Simulation summary

r2SCAN run on In-Ga-Zn oxide (amorphous, 5:1:6 metal atomic ratio), In atom (bonded to 4 O; 3.19 Å from the defect) at an O vacancy holding two H (charge 0; as two H on metals; the missing O was bonded to 2 In and 1 Ga; nearest metals Ga at 1.8 Å, In at 2.1 Å, Zn at 3.0 Å, In at 3.2 Å and Zn at 3.4 Å) (remark: not checked against measurements; a learned potential made the glass; includes a lasting rearrangement of the glass; with the core hole its sign may differ) finished: In 1s binding energy shift without final-state effects, relative to the In average in the defect-free film = 0.37 eV, initial-state In 1s core-level shift (CLS) from the same atom's binding energy in the pristine structure = -0.20 eV
r2SCAN run on amorphous In-Ga-Zn oxide (In:Ga:Zn = 4:2:3), In atom (bonded to 5 O; 3.36 Å from the defect) at interstitial H (charge +1; as a hydroxyl; nearest metals Zn at 2.3 Å, Zn at 2.6 Å, Zn at 2.7 Å, In at 2.8 Å and In at 2.8 Å) (remark: not checked against measurements; a learned potential made the glass; without the cell's charged background, about 0.2 eV higher per unit of positive charge; with the core hole its sign may differ) finished: In 1s binding energy shift without final-state effects, relative to the In average in the defect-free film = 0.38 eV, initial-state In 1s core-level shift (CLS) from the same atom's binding energy in the pristine structure = 0.10 eV
r2SCAN run on amorphous indium-zinc oxide (5:1 In:Zn), In atom (with a share of the trapped electrons; neighbours O at 2.16, 2.22, 2.26, 2.26 and 2.34 Å; nearest metal Zn at 3.12 Å; 5.85 Å from the defect) at interstitial H (charge -1; as a hydroxyl; nearest metals In at 2.6 Å, In at 2.7 Å, In at 2.8 Å, In at 2.9 Å and In at 2.9 Å) (remark: not checked against measurements; a learned potential made the glass; it may ionize in a larger cell; metals trap two of the electrons, and in HSE06 such forms are almost never as stable as charge +1; includes a lasting rearrangement of the glass; without the cell's charged background, about 0.2 eV higher per unit of positive charge; with the core hole its sign may differ) finished: In 1s binding energy shift without final-state effects, relative to the In average in the defect-free film = 0.21 eV, initial-state In 1s core-level shift (CLS) from the same atom's binding energy in the pristine structure = 0.37 eV
r2SCAN run on amorphous indium-gallium oxide (1:1 In:Ga), In atom (bonded to 5 O; 2.60 Å from the defect) at interstitial H (charge -1; as a hydroxyl; nearest metals Ga at 2.6 Å, In at 2.6 Å, In at 2.6 Å, In at 2.7 Å and In at 3.2 Å) (remark: not checked against measurements; a learned potential made the glass; it may ionize in a larger cell; metals trap two of the electrons, and in HSE06 such forms are almost never as stable as charge +1; without the cell's charged background, about 0.2 eV higher per unit of positive charge; with the core hole its sign may differ) finished: In 1s binding energy shift without final-state effects, relative to the In average in the defect-free film = 0.08 eV, initial-state In 1s core-level shift (CLS) from the same atom's binding energy in the pristine structure = -0.17 eV
r2SCAN run on amorphous indium-zinc oxide (1:1 In:Zn), In atom (neighbours O at 2.09, 2.14, 2.14, 2.18, 2.34 and 2.48 Å; nearest metal Zn at 2.98 Å), quenched, defect-free, sample ID 2 (remark: not checked against measurements; a learned potential made the glass) finished: In 1s binding energy shift without final-state effects, relative to the In average in the defect-free film = -0.25 eV
r2SCAN run on a-InGaZnO4 at a low density of 5.24 g/cm³, In atom (bonded to 5 O; 3.44 Å from the defect) at interstitial H (charge -1; as H on metal; nearest metals Ga at 1.6 Å, Zn at 1.8 Å, Ga at 3.0 Å, Zn at 3.2 Å and Ga at 3.3 Å) (remark: not checked against measurements; a learned potential made the glass; usually not the lowest form at this charge; without the cell's charged background, about 0.2 eV higher per unit of positive charge; with the core hole its sign may differ) finished: In 1s binding energy shift without final-state effects, relative to the In average in the defect-free film = -0.32 eV, initial-state In 1s core-level shift (CLS) from the same atom's binding energy in the pristine structure = 0.04 eV
r2SCAN run on In-Ga-Zn oxide (amorphous, 10:1:1 metal atomic ratio), In atom (bonded to 6 O; 3.84 Å from the defect) at interstitial H (charge +1; as a hydroxyl; nearest metals In at 2.6 Å, In at 2.7 Å, In at 2.7 Å, Ga at 2.9 Å and In at 3.0 Å) (remark: not checked against measurements; a learned potential made the glass; without the cell's charged background, about 0.2 eV higher per unit of positive charge; with the core hole its sign may differ) finished: In 1s binding energy shift without final-state effects, relative to the In average in the defect-free film = 0.10 eV, initial-state In 1s core-level shift (CLS) from the same atom's binding energy in the pristine structure = -0.01 eV
r2SCAN run on In-Ga-Zn oxide (amorphous, 3:1:2 metal atomic ratio), In atom (bonded to 5 O; 2.94 Å from the defect) at interstitial H (charge -1; as a hydroxyl; nearest metals Zn at 2.4 Å, Zn at 2.4 Å, In at 2.6 Å, In at 2.7 Å and In at 2.9 Å) (remark: not checked against measurements; a learned potential made the glass; the structure isn't a minimum in HSE06; it may ionize in a larger cell; metals trap two of the electrons, and in HSE06 such forms are almost never as stable as charge +1; includes a lasting rearrangement of the glass; without the cell's charged background, about 0.2 eV higher per unit of positive charge; with the core hole its sign may differ) finished: In 1s binding energy shift without final-state effects, relative to the In average in the defect-free film = -0.30 eV, initial-state In 1s core-level shift (CLS) from the same atom's binding energy in the pristine structure = -0.09 eV
r2SCAN run on amorphous indium-zinc oxide (1:3 In:Zn), In atom (bonded to 5 O; 2.85 Å from the defect) at interstitial H (charge +1; as a hydroxyl; nearest metals Zn at 2.3 Å, In at 2.7 Å, Zn at 2.7 Å, Zn at 2.8 Å and In at 2.8 Å) (remark: not checked against measurements; a learned potential made the glass; without the cell's charged background, about 0.2 eV higher per unit of positive charge; with the core hole its sign may differ) finished: In 1s binding energy shift without final-state effects, relative to the In average in the defect-free film = 0.05 eV, initial-state In 1s core-level shift (CLS) from the same atom's binding energy in the pristine structure = 0.06 eV
r2SCAN run on In-Ga-Zn oxide (amorphous, 3:1:1 metal atomic ratio), In atom (with a share of the trapped electrons; neighbours O at 2.06, 2.24 and 2.25 Å; nearest metal In at 2.89 Å; 4.09 Å from the defect) at interstitial H (charge -1; as a hydroxyl; nearest metals Zn at 2.3 Å, Zn at 2.5 Å, In at 2.5 Å, In at 2.8 Å and Ga at 3.0 Å) (remark: not checked against measurements; a learned potential made the glass; metals trap two of the electrons, and in HSE06 such forms are almost never as stable as charge +1; includes a lasting rearrangement of the glass; without the cell's charged background, about 0.2 eV higher per unit of positive charge; with the core hole its sign may differ) finished: In 1s binding energy shift without final-state effects, relative to the In average in the defect-free film = 0.17 eV, initial-state In 1s core-level shift (CLS) from the same atom's binding energy in the pristine structure = -0.29 eV
r2SCAN run on amorphous In-Ga-Zn oxide (In:Ga:Zn = 1:3:2), In atom (bonded to 5 O; 3.80 Å from the defect) at an O vacancy holding one H (charge +1; as H on metal; the missing O was bonded to 2 In, 1 Ga and 1 Zn; nearest metals Ga at 1.7 Å, In at 2.1 Å, In at 2.6 Å, Zn at 2.6 Å and Ga at 3.7 Å) (remark: not checked against measurements; a learned potential made the glass; without the cell's charged background, about 0.2 eV higher per unit of positive charge; with the core hole its sign may differ) finished: In 1s binding energy shift without final-state effects, relative to the In average in the defect-free film = 0.07 eV, initial-state In 1s core-level shift (CLS) from the same atom's binding energy in the pristine structure = -0.01 eV
r2SCAN run on amorphous In-Ga-Zn oxide (In:Ga:Zn = 4:1:1), In atom (bonded to 5 O; 3.89 Å from the defect) at an O vacancy holding one H (charge +1; as H on metal; the missing O was bonded to 3 In and 1 Zn; nearest metals Zn at 1.9 Å, In at 2.1 Å, In at 2.2 Å, In at 2.4 Å and In at 3.6 Å) (remark: not checked against measurements; a learned potential made the glass; without the cell's charged background, about 0.2 eV higher per unit of positive charge; with the core hole its sign may differ) finished: In 1s binding energy shift without final-state effects, relative to the In average in the defect-free film = 0.35 eV, initial-state In 1s core-level shift (CLS) from the same atom's binding energy in the pristine structure = 0.02 eV
r2SCAN run on amorphous indium-gallium oxide (3:1 In:Ga), In atom (with a share of the trapped electrons; neighbours O at 2.14, 2.17, 2.19 and 2.22 Å; nearest metal In at 2.71 Å; 3.7 Å from the defect) at an O vacancy holding one H (charge -1; as H on metal; the missing O was bonded to 2 In and 2 Ga; nearest metals Ga at 2.0 Å, In at 2.2 Å, In at 2.4 Å, Ga at 2.5 Å and Ga at 3.3 Å) (remark: not checked against measurements; a learned potential made the glass; it may ionize in a larger cell; metals trap two of the electrons, and in HSE06 such forms are almost never as stable as charge +1; includes a lasting rearrangement of the glass; without the cell's charged background, about 0.2 eV higher per unit of positive charge; with the core hole its sign may differ) finished: In 1s binding energy shift without final-state effects, relative to the In average in the defect-free film = 0.00 eV, initial-state In 1s core-level shift (CLS) from the same atom's binding energy in the pristine structure = 0.54 eV
r2SCAN run on In-Ga-Zn oxide (amorphous, 2:1:1 metal atomic ratio), In atom (neighbours O at 2.10, 2.11, 2.16, 2.17 and 2.22 Å; nearest metal In at 3.15 Å; 2.14 Å from the defect) at an O vacancy (charge +2; the missing O was bonded to 4 In; nearest metals In at 2.1 Å, In at 2.5 Å, In at 2.6 Å, In at 2.7 Å and Zn at 3.6 Å) (remark: not checked against measurements; a learned potential made the glass; without the cell's charged background, about 0.2 eV higher per unit of positive charge; with the core hole its sign may differ) finished: In 1s binding energy shift without final-state effects, relative to the In average in the defect-free film = 0.58 eV, initial-state In 1s core-level shift (CLS) from the same atom's binding energy in the pristine structure = 0.85 eV
r2SCAN run on amorphous indium-gallium oxide (2:1 In:Ga), In atom (bonded to 5 O; 2.92 Å from the defect) at interstitial H (charge -1; as a hydroxyl; nearest metals Ga at 2.4 Å, In at 2.6 Å, In at 2.6 Å, Ga at 2.8 Å and In at 2.9 Å) (remark: not checked against measurements; a learned potential made the glass; metals trap two of the electrons, and in HSE06 such forms are almost never as stable as charge +1; without the cell's charged background, about 0.2 eV higher per unit of positive charge; with the core hole its sign may differ) finished: In 1s binding energy shift without final-state effects, relative to the In average in the defect-free film = 0.55 eV, initial-state In 1s core-level shift (CLS) from the same atom's binding energy in the pristine structure = 0.21 eV
r2SCAN run on amorphous indium-zinc oxide (1:2 In:Zn), In atom (bonded to 5 O; to 6 O without the defect; 2.38 Å from the defect) at an O vacancy (charge +2; the missing O was bonded to 1 In and 3 Zn; nearest metals Zn at 2.0 Å, Zn at 2.2 Å, In at 2.4 Å, Zn at 2.7 Å and Zn at 3.3 Å) (remark: not checked against measurements; a learned potential made the glass; includes a lasting rearrangement of the glass; without the cell's charged background, about 0.2 eV higher per unit of positive charge; with the core hole its sign may differ) finished: In 1s binding energy shift without final-state effects, relative to the In average in the defect-free film = 0.19 eV, initial-state In 1s core-level shift (CLS) from the same atom's binding energy in the pristine structure = 0.10 eV